Computed values

- CrMnAs (chromium manganese arsenide) [P4/nmm, no. 129]: r²SCAN pressure shift rate of the highest-frequency vibrational mode 4.8 cm-1/GPa, mode Grüneisen parameter γ of the highest optical phonon 1.28, minimum mode Grüneisen parameter γ_min (ω ≥ 50 cm-1) 1.1, modulus of volume elasticity 69 GPa
- uvarovite (Ca3Cr2Si3O12): r2SCAN+U pressure shift rate of the highest-frequency vibrational mode 4.8 cm-1/GPa, mode Grüneisen parameter γ of the highest optical phonon 0.78, minimum mode Grüneisen parameter γ_min (ω ≥ 50 cm-1) 0.44, modulus of volume elasticity 161 GPa; vs expt.: bulk modulus = 155 GPa (uvarovite, powder, 298 K, Birch fit with B' fixed at 5, high-pressure X-ray diffraction)
- 2H-AgInO2 [P63/mmc]: r²SCAN pressure shift rate of the highest-frequency vibrational mode 7.0 cm-1/GPa, mode Grüneisen parameter γ of the highest optical phonon 1.32, minimum mode Grüneisen parameter γ_min (ω ≥ 50 cm-1) -0.7, modulus of volume elasticity 123 GPa
- Zn4P6N12Se [I-43m]: r²SCAN pressure shift rate of the highest-frequency vibrational mode 5.4 cm-1/GPa, mode Grüneisen parameter γ of the highest optical phonon 0.79, minimum mode Grüneisen parameter γ_min (ω ≥ 50 cm-1) -0.22, modulus of volume elasticity 166 GPa